DFT results

ZnMn$_8$Ti$_2$Hf(001) surface (#8)
functional: r2SCAN meta-GGA
specific surface energy: 1.77 J/m2

Al$_4$ZnFeMn$_9$B$_{10}$(011) surface (#38)
functional: DFT (PBEsol)
specific surface energy: 2.80 J/m2

Mn3Ni24Ge5 (P4/mmm)
functional: r2SCAN meta-GGA
density: 9.07 g/cm3
E$_{hull}$ (compound itself excluded from the hull): 5 meV atom⁻¹
E$_{coh}$: 4.62 eV/atom
DOS at E$_F$: 0.50 per eV per atom

Hf$_2$SiN$_4$ (#62)
functional: r2SCAN meta-GGA
total magnetic moment per atom: 0.00 μ_B/atom

α-cristobalite GaPO$_4$
functional: the RPA on two polymorphs
RPA correction to ΔE relative to the starting polymorph: 0.0 meV atom⁻¹
ΔE$_{RPA}$ relative to the initial structure: 0.0 meV atom⁻¹
lowering of the energy above the initial structure by the random-phase approximation (RPA): 0.0 meV atom⁻¹

Mg$_5$O$_3$ (#166)
functional: r2SCAN meta-GGA
density: 2.87 g/cm3
E$_{hull}$ (compound itself excluded from the hull): 136 meV atom⁻¹
E$_{coh}$: 4.23 eV/atom
DOS at E$_F$: 0.13 per eV per atom

Sn$_2$BeN$_2$ (#19)
functional: r2SCAN meta-GGA
formation enthalpy: -0.29 eV/atom

NiCuO$_3$ (#65)
functional: r2SCAN meta-GGA
density: 6.08 g/cm3
E$_{coh}$: 4.24 eV/atom
DOS at E$_F$: 0.293 per eV per atom